Compound; Theory; Remark; Result
NiSi(001) [Pnma]/Co2FeAl(110) [Fm-3m] junction; r2SCAN+rVV10; -; "W_sep 3.40 J m-2; shortest film–substrate distance 2.18 Å; Φ(NiSi) − Φ(Co2FeAl) -0.32 eV"
GaN(100) [F-43m]/Sc2O3(100) [Ia-3] junction; r2SCAN+rVV10; -; "W_sep 3.41 J m-2; shortest film–substrate distance 1.79 Å; interfacial dipole 0.92 eV"
PdF4(110) [Fdd2]/Si3N4(11-20) [P63/m] junction; r2SCAN+rVV10; -; "W_sep 3.10 J m-2; shortest film–substrate distance 1.45 Å; interfacial dipole 1.40 eV"
P-3m1 CaMg2Sb2(0001) on P-3m1 AgScSe2(10-12); r2SCAN+rVV10; -; "W_sep 0.99 J m-2; shortest film–substrate distance 2.56 Å; interfacial dipole -1.03 eV"
LuPd(111) [Pm-3m]/PtSi(101) [Pnma] junction; r2SCAN+rVV10; -; "W_sep 3.01 J m-2; shortest film–substrate distance 2.62 Å; Φ(LuPd) − Φ(PtSi) -2.32 eV"
K3As(0001) [P63/mmc]/SnSb2Te4(0001) [R-3m] junction; r2SCAN+rVV10; -; "W_sep 0.45 J m-2; shortest film–substrate distance 3.40 Å; interfacial dipole -2.14 eV"
TiB2(0001) [P6/mmm]/Mo2GaC(0001) [P63/mmc] junction; r2SCAN+rVV10; -; "W_sep 6.89 J m-2; shortest film–substrate distance 2.40 Å; Φ(TiB2) − Φ(Mo2GaC) 1.46 eV"
Pm-3m SrTl(110) on P63/mmc Ti2AlC(0001); r2SCAN+rVV10; -; "W_sep 2.34 J m-2; shortest film–substrate distance 2.80 Å; Φ(SrTl) − Φ(Ti2AlC) -1.69 eV"
Fm-3m Ca(111) on Pm-3m Cu3Au(111); r2SCAN+rVV10; -; "W_sep 2.31 J m-2; shortest film–substrate distance 2.75 Å; Φ(Ca) − Φ(Cu3Au) -1.94 eV"
SrNb4O6(001) [P4/mmm]/Li3TaO4(001) [C2/c] junction; r2SCAN+rVV10; this method failed a lab check: work of separation; W_sep 1.99 J m-2
TaRu(110) [P4/mmm]/AgGaSe2(110) [I-42d] junction; r2SCAN+rVV10; this method failed a lab check: work of separation; W_sep 2.47 J m-2
Ag2GeS3(110) [Cmc21]/BaZrN2(001) [P4/nmm] junction; r2SCAN+rVV10; -; "W_sep 0.63 J m-2; shortest film–substrate distance 3.05 Å; interfacial dipole 3.03 eV"
P63/mmc Ti2GaC(0001) on P-3c1 Mg4Ta2O9(0001); r2SCAN+rVV10; this method failed a lab check: work of separation; W_sep 2.56 J m-2
InTe(111) [Fm-3m]/TiSi2(021) [Cmcm] junction; r2SCAN+rVV10; -; "W_sep 1.30 J m-2; shortest film–substrate distance 2.70 Å; Φ(InTe) − Φ(TiSi2) -0.69 eV"
CoGe2(110) [Cmce]/Zr2N2S(0001) [P63/mmc] junction; r2SCAN+rVV10; this method failed a lab check: work of separation; W_sep 1.35 J m-2
ZrRh3(111) [Pm-3m]/Ir(111) [Fm-3m] junction; r2SCAN+rVV10; -; "W_sep 5.68 J m-2; shortest film–substrate distance 2.70 Å; Φ(ZrRh3) − Φ(Ir) -1.05 eV"
Mo(111) [Im-3m]/Ni2In3(0001) [P-3m1] junction; r2SCAN+rVV10; -; "W_sep 4.15 J m-2; shortest film–substrate distance 2.73 Å; Φ(Mo) − Φ(Ni2In3) -0.35 eV"
P63/mcm Ti5Si3(0001) on P-62m Pt2Ge(10-10); r2SCAN+rVV10; -; "W_sep 4.87 J m-2; shortest film–substrate distance 2.38 Å; Φ(Ti5Si3) − Φ(Pt2Ge) -2.24 eV"
Fm-3m K2S(110) on Ima2 Ca2Al2O5(010); r2SCAN+rVV10; -; "W_sep 1.17 J m-2; shortest film–substrate distance 2.38 Å; interfacial dipole -1.79 eV"
WS2(0001) [P63/mmc]/RbDyS2(0001) [R-3m] junction; r2SCAN+rVV10; -; "W_sep 0.27 J m-2; shortest film–substrate distance 3.44 Å; interfacial dipole 2.47 eV"
CuAu(101)/Li3PO4(010); r2SCAN+rVV10; this method failed a lab check: a work of adhesion's change between two substrates; "W_sep 0.58 J m-2; interfacial work of adhesion (bounded above by 2γ of the metal) 0.58 J m-2; contact angle 126 °"
LaPd3(110) [Pm-3m]/TiSi2(010) [Cmcm] junction; r2SCAN+rVV10; -; "W_sep 3.51 J m-2; shortest film–substrate distance 2.32 Å; Φ(LaPd3) − Φ(TiSi2) -1.08 eV"
P3121 BaZnO2(01-12) on I4/mmm Ba3In2O6(001); r2SCAN+rVV10; -; "W_sep 1.04 J m-2; shortest film–substrate distance 2.06 Å; interfacial dipole 1.33 eV"
Pnma MoGe2(001) on Im-3m W(110); r2SCAN+rVV10; -; "W_sep 4.33 J m-2; shortest film–substrate distance 2.45 Å; Φ(MoGe2) − Φ(W) -0.74 eV"
MoO2(001) [P42/mnm]/TaAs2(20-1) [C2/m] junction; r2SCAN+rVV10; -; "W_sep 1.77 J m-2; shortest film–substrate distance 2.17 Å; Φ(MoO2) − Φ(TaAs2) -0.96 eV"
W(110) on Si-ended Mo5Si3(110) (W5Si3 structure); r2SCAN+rVV10; -; "W_sep 4.38 J m-2; interfacial work of adhesion (bounded above by 2γ of the metal) 4.38 J m-2; contact angle 83 °; interface distance d_int 1.87 Å"
NbN(10-10) [P-6m2]/TaC(100) [Fm-3m] junction; r2SCAN+rVV10; -; "W_sep 1.15 J m-2; shortest film–substrate distance 2.18 Å; Φ(NbN) − Φ(TaC) 1.79 eV"
NaErS2(0001) [R-3m]/SrTe(100) [Fm-3m] junction; r2SCAN+rVV10; -; "W_sep 0.34 J m-2; shortest film–substrate distance 2.96 Å; interfacial dipole -1.33 eV"
BeSiN2(100) [Pna21]/SrGa4O7(100) [C2/c] junction; r2SCAN+rVV10; -; "W_sep 3.00 J m-2; shortest film–substrate distance 1.62 Å; interfacial dipole -1.69 eV"
Pb(111) [Fm-3m]/RbLuO2(0001) [R-3m] junction; r2SCAN+rVV10; this method failed a lab check: work of separation; W_sep 0.32 J m-2
LiZn(110) [Fd-3m]/TaB2(10-11) [P6/mmm] junction; r2SCAN+rVV10; -; "W_sep 2.28 J m-2; shortest film–substrate distance 2.28 Å; Φ(LiZn) − Φ(TaB2) -0.61 eV"
PtCoO2(0001) [R-3m]/Ta3N5(001) [Cmcm] junction; r2SCAN+rVV10; this method failed a lab check: work of separation; W_sep 3.76 J m-2